First-principles data

| Formula | Space group | Method | Remark | Result | measured |
|---|---|---|---|---|---|
| Ca4Zr3V8TcO32 | Fmm2 | r²SCAN | the magnetic order is undecided | maximum local magnetic moment 1.71 μB; magnetisation μ_0M 0.06 T; energetic preference for ferromagnetism over the lowest-lying alternative ordering 0.0 meV per magnetic atom | - |
| LaCu3Si2 | P6/mmm | r²SCAN | the magnetic order is undecided | maximum local magnetic moment 0.06 μB; magnetisation μ_0M 0.02 T; absolute DOS spin polarization at E_F 13 % | - |
| titanium ruthenium oxide TiRuO4 | Cmmm | r²SCAN | - | maximum local magnetic moment 1.05 μB; magnetisation μ_0M 0.00 T; absolute DOS spin polarization at E_F 0.00 %; energetic preference for ferromagnetism over the lowest-lying alternative ordering -84 meV per magnetic atom | - |
| intermetallic MnAu2 | I4/mmm | r²SCAN | the magnetic order is undecided | maximum local magnetic moment 4.15 μB; magnetisation μ_0M 0.98 T; absolute DOS spin polarization at E_F 14 %; energetic preference for ferromagnetism over the lowest-lying alternative ordering 2 meV per magnetic atom | ordered moment = 3.04 μB (tetragonal, for Mn, 290 K), saturation moment per atom = 1.16 μB (in a saturating field, field-induced ferromagnetic state, above 20 kOe) |
| yttrium zirconium titanium nitride Y7Zr8TiN16 | P-1 | r²SCAN | - | maximum local magnetic moment 0.59 μB; magnetisation μ_0M 0.02 T; absolute DOS spin polarization at E_F 3 %; energetic preference for ferromagnetism over the lowest-lying alternative ordering 12 meV per magnetic atom | - |
| Cs8Hg7RuH8F48 | P1 | r²SCAN | the magnetic order is undecided | maximum local magnetic moment 1.60 μB; magnetisation μ_0M 0.04 T; energetic preference for ferromagnetism over the lowest-lying alternative ordering 0.0 meV per magnetic atom | - |
| K7Ca8Bi8CrCl48 | P1 | HSEsol | the magnetic order is undecided | maximum local magnetic moment 4.15 μB; magnetisation μ_0M 0.03 T | - |
| intermetallic BaNiIr2 | R3m | r²SCAN | the magnetic order is undecided | maximum local magnetic moment 0.55 μB; magnetisation μ_0M 0.00 T; absolute DOS spin polarization at E_F 0.00 %; energetic preference for ferromagnetism over the lowest-lying alternative ordering -3 meV per magnetic atom | - |
| hafnium arsenide Hf7As4 | C2/m | r²SCAN | the magnetic order is undecided | maximum local magnetic moment 0.07 μB; magnetisation μ_0M 0.03 T; absolute DOS spin polarization at E_F 1 % | - |
| SrY2O | R-3m | r2SCANh | - | maximum local magnetic moment 0.14 μB; magnetisation μ_0M 0.00 T | - |
| Ca7Zr8Sb(BO3)16 | P-1 | PBE0 | the magnetic order is undecided | maximum local magnetic moment 0.24 μB; magnetisation μ_0M 0.01 T | - |
| cobalt distannide | I4/mcm | r2SCAN+rVV10 | - | maximum local magnetic moment 0.55 μB; magnetisation μ_0M 0.00 T; absolute DOS spin polarization at E_F 0.00 %; energetic preference for ferromagnetism over the lowest-lying alternative ordering -15 meV per magnetic atom | - |